- 4H-SiC, vacancy on the Si sublattice neighboring Si-site B (VSi–BSi), hexagonal–hexagonal Si site pair, spin magnetic moment 2 μB at charge -1 and 3 μB at charge -2, in a higher-lying local minimum at charge -1: DD-r2SCAN (remark: may be a broken-symmetry spin state; the spin is unsure; the pair isn't bound at some charges; such values missed their lab check) free-to-bound emission linewidth at 0 K (electron capture in charge state -1) 0.32 eV, 0 K emission peak width (FWHM) for capture of a VBM hole by the -2 charge state 0.32 eV
- β-Si3N4 (P63/m), interstitial Si, net spin 1 μB at charge -1 and 0 μB at charge -2: DD-r2SCAN (remark: such values missed their lab check) free-to-bound emission linewidth at 0 K (electron capture in charge state -1) 0.42 eV, 0 K emission peak width (FWHM) for capture of a VBM hole by the -2 charge state 0.55 eV
- diamond cubic Si (Fd-3m), Pt on Si's site next to Sn on Si's site, net spin 0 μB at charge +2 and 1 μB at charge +1: DD-r2SCAN (remark: such values missed their lab check) free-to-bound emission linewidth at 0 K (electron capture in charge state +2) 0.10 eV
- monoclinic HfO2, Hf-site Ag (AgHf), μ_tot(q = 0) = 1 μB, μ_tot(q = -1) = 0 μB: HISS (remark: one charge is never the lowest (negative U); such values missed their lab check) free-to-bound emission linewidth at 0 K (electron capture in charge state 0) 0.57 eV
- wurtzite GaN (P63mc), Re on Ga's site, net spin 1 μB at charge +1 and 0 μB at charge 0: r2SCAN (remark: one charge would lose its carrier to a band; such values missed their lab check) 0 K emission peak width (FWHM) for capture of a VBM hole by the 0 charge state 0.35 eV